Calculated properties

[HSE12] Mg2Ga (R32), (10-10) surface, 4.6 Å film (remark: doubtful: it includes the strain energy of another functional's geometry): surface energy = 0.8 J m⁻²
[GGA-PBEsol] Mg2Ag5Cu (Pbam), neutral Mg interstitial, 32-atom cell: density of states within about 0.4 eV of the Fermi energy = 0.273 states/eV per atom
[GGA-PBEsol] MgPt3 (Cmmm, No. 65), Li_Mg, on 1 of 8 sublattice sites: density of states within about 0.4 eV of the Fermi energy = 0.664 states/eV per atom
[GGA-PBEsol] NaAlP2Se6, neutral Al-on-Na antisite in a sheet, 40-atom cell, from the pure elements (remark: doubtful): energy of formation = 2.3 eV